DFT results

GGA-PBEsol gives a (1 0 0)-oriented surface of InBi (indium bismuthide) (P4/nmm) (4.9 Å film) an avg. NN distance r_NN of 3.159 Å, a slab thickness between the outermost nuclei of 2.640 Å and a minimum interatomic distance of 3.159 Å. DFT-LDA gives In substituting for Si (InSi) in Hf3Si3N8 (R3) (1 in 6) a calculated largest spacing between adjacent energy levels near the Fermi level of 1.731 eV and a calculated E_gap (HOMO-LUMO) of 0.095 eV. GGA-PBEsol predicts that BiRuO3 (R3c) has an electronic density of states near the Fermi level (within about 0.4 eV) of 0.579 states/eV per atom. r²SCAN predicts that La3YN4 (Pm-3m) has a V/N of 17.7 Å³ per atom. r2SCAN+D3(BJ) predicts that Bi2O2BrCl (Imma) has a unit-cell edge length a of 5.518 Å, a b-axis lattice constant of 5.526 Å, a length of lattice vector c of 15.63 Å, a mass per unit volume of 7.876 g/cm³, an avg. NN distance r_NN of 2.585 Å and an average interlayer spacing of 7.817 Å. HSE06@PBE predicts that a (11-20)-oriented surface of GaAl2PAs2 (P3m1) (4.0 Å film) has a calculated bandgap of 2.61 eV. PET-OMat-S (machine-learned potential) predicts that NbP (I41md) has a V/N of 16.2 Å³ per atom. DFT-LDA gives BiAsF10 (P4/m) (remark: doubtful: it includes the strain energy of another functional's geometry) a ΔH_mix relative to BiF5 (I4/m) and AsF5 (I4/m) of 34.67 meV atom⁻¹. HSE06@PBE gives the (010) surface of SnSiO4 (Cmmm) (9.7 Å film) a calculated smallest direct gap of 3.130 eV. PET-OMAD-S (machine-learned potential) predicts that the (110) surface of half-Heusler ScAuSn (F-43m) (11.3 Å film) has a surface energy γ of 1.37 J m⁻². r2SCAN+SOC predicts that Nb2W2Al11Zn (Cm) (close pair) has an electronic density of states near the Fermi level (within about 0.4 eV) of 0.229 states/eV per atom. HSE06@PBE predicts that the (10-11) surface of Y2TeO6 (R-3) (19.5 Å film) has an electron affinity of 2.61 eV.